Calculated properties

Compound; Symmetry; Case; Functional; Remark; Lattice thermal conductivity at 300 K with a boundary scattering length of 20 nm [W m-1 K-1]; Lattice thermal conductivity at 300 K with a boundary scattering length of 100 nm [W m-1 K-1]; Lattice thermal conductivity at 300 K with a boundary scattering length of 1000 nm [W m-1 K-1]
4H-SiC; P63mc; Bi on C's site, 4H polytype, hexagonal (h) C site, charge +1, no free-carrier scattering, 1e20 defects/cm³, averaged over directions; r2SCAN + T-matrix and Boltzmann transport; "this method missed its lab check on dopants that give free carriers; the defect's scattering is probably a little low"; 23.9; 49.5; 75.8